Within rVV10, MoWSe2Te2 (P-6m2) (+0.75% uniaxial strain along [1-100]) is found to have a lowest optical phonon at the zone centre (negative if imaginary) of 21.35 cm⁻¹. Within DFT (PBEsol), a freestanding sheet of ZrS2 (zirconium disulfide) is found to have a lowest optical phonon at the zone centre (negative if imaginary) of 158.9 cm⁻¹. Within PBE+D3(BJ), ScNbSe4 (P-6m2) is found to have a lowest optical phonon at the zone centre (negative if imaginary) of 17.04 cm⁻¹. Within DFT (PBEsol), L12 trinickel silicide is found to have a lowest optical phonon at the zone centre (negative if imaginary) of 209.4 cm⁻¹. A sheet of PbI2 was studied in DFT (PBEsol), where its lowest optical phonon at the zone centre (negative if imaginary) equals 62.83 cm⁻¹. β-lead dioxide (P42/mnm) was studied in PW91, where its lowest optical phonon at the zone centre (negative if imaginary) equals -93.60 cm⁻¹. Within vdW-DF-cx, α-quartz silica (P3121) (-1.5% biaxial strain in the (0001) plane) is found to have a lowest optical phonon at the zone centre (negative if imaginary) of 133.4 cm⁻¹. Within PET-OMat-S (machine-learned potential), Mn2SiO4 (Fd-3m) (remark: not the ground state) is found to have a lowest optical phonon at the zone centre (negative if imaginary) of 103.1 cm⁻¹. Within MACE-MPA-0 (machine-learned potential), NbSiAs (P4/nmm) is found to have a lowest optical phonon at the zone centre (negative if imaginary) of 121.3 cm⁻¹. Within rev-vdW-DF2, Sb2Te2S (R3m) is found to have a lowest optical phonon at the zone centre (negative if imaginary) of 47.43 cm⁻¹. In2NAs (R3m) was studied in PET-MAD-S 1.6 (machine-learned potential), where its lowest optical phonon at the zone centre (negative if imaginary) equals 61.21 cm⁻¹. Within GFN1-xTB (tight binding), Ga2InAs3 (Imm2) is found to have a lowest optical phonon at the zone centre (negative if imaginary) of 37.70 cm⁻¹. A freestanding sheet of InSbSTe2 (on the lattice of BiSbSTe2) was studied in SevenNet-l3i5+D3(BJ) (machine-learned potential), where its lowest optical phonon at the zone centre (negative if imaginary) equals 28.42 cm⁻¹. Si3V2CN4 (R-3m) was studied in PET-OMat-S (machine-learned potential), where its lowest optical phonon at the zone centre (negative if imaginary) equals -109.9 cm⁻¹. Within DFT (PBEsol), MoNb (Cmmm) (at 16 GPa) is found to have a lowest optical phonon at the zone centre (negative if imaginary) of 206.8 cm⁻¹. Within PET-OMAD-S (machine-learned potential), ZrSi5C6 (R3) is found to have a lowest optical phonon at the zone centre (negative if imaginary) of 146.9 cm⁻¹.